| compound | symmetry | method | remark | directional harmonic mean hole mass ⟨1/m_h*⟩⁻¹ [mₑ] |
|---|---|---|---|---|
| AcCuTeO6 | P312 | DFT (r2SCAN) | doubtful | 4.979 |
| ordered CdHf0.5Ti0.5O3 | R3, #146 | DFT (r2SCAN) | doubtful | 1.423 |